Simulation summary

1. cubic ZrVRu2 (Fm-3m): MACE-MPA-0 (machine-learned potential) softest optical mode frequency at q = 0 (negative if unstable) 116.2 cm-1
2. SrZn2In (F-43m): HISS softest optical mode frequency at q = 0 (negative if unstable) 74.25 cm-1